DFT results

With HSE06, we obtain for a sheet of Hf2NbTe6 a vacuum work function of 4.71 eV.
With MACE-MPA-0 (machine-learned potential), we obtain for BaFeSi3 [I4mm] a bulk modulus B0 of 107 GPa.
With vdW-DF-C09, we obtain for Sn_{Al} (next to 8 Al and 4 Zr) in ZrTi2Al5 [I4/mmm] (1 in 25) an electronic DOS in a window of about ±0.4 eV centered on the Fermi energy of 0.529 states/eV per atom.
With HSE06, we obtain for neutral O_{i} in PdAu6Cu [P4/mmm] (32-atom cell) an electronic DOS in a window of about ±0.4 eV centered on the Fermi energy of 0.238 states/eV per atom.
With MS2, we obtain for YPdAu4 [R3m] an electronic DOS in a window of about ±0.4 eV centered on the Fermi energy of 0.429 states/eV per atom.
Calculations on Sb_{Te} in ZrOTe [P4/nmm] (1 in 8) with rVV10 yield a substitutional energy of 1.26 eV.
Calculations on neutral V_{Ti} in TiAuIn2 [P4/mmm] (32-atom cell, from the pure elements) with r2SCAN+SOC yield an energy of formation of 0.79 eV.
Calculations on the (10-11) surface of Fe7Pt6 [R-3m] (4.1 Å film) with PET-OMat-S (machine-learned potential) yield a surface formation energy of 1.91 J/m^2.
With PBEsol, we obtain for Ba4Pt8As3P [C222] an electronic DOS in a window of about ±0.4 eV centered on the Fermi energy of 0.409 states/eV per atom and an E_mix (ref. BaPt2P and BaPt2As, both I41/amd) of -4.428 meV atom⁻¹.
Calculations on the (001) surface of Hf2BN [Cmcm] (9.5 Å film) with HSE06 yield a theoretical E_gap of 0.00 eV.
Calculations on Rh3Al [I4/mmm] with LDA yield a theoretical E_gap of 0.00 eV.
Calculations on Zn3In [Cmcm] with HSE12 yield an electronic DOS in a window of about ±0.2 eV centered on the Fermi energy of 0.215 states/eV per atom.
Calculations on neutral V_{Cs} in Cs2TiP2 [Ibam] (30-atom cell, from the pure elements) with LDA (remark: doubtful: it includes the strain energy of another functional's geometry) yield an energy of formation of 1.96 eV.
With vdW-DF3-opt1, we obtain for SrAgCu2Sb2 [P-3m1] an electronic DOS in a window of about ±0.4 eV centered on the Fermi energy of 0.400 states/eV per atom.
Calculations on the (100) surface of Z phase (TaCrN) (12.0 Å film) with PBEsol+DMFT yield a theoretical E_gap of 0.00 eV.
Calculations on Y4ZnPdAu2Al8 [Cm] with BEEF-vdW (remark: doubtful: it includes the strain energy of another functional's geometry) yield a ΔHf of -0.60 eV per atom.